Q: What does evGW0 give for monoclinic LiMg₂Al₂PTe₄ (P2₁)?
A: The calculated energy gap is 3.93 eV.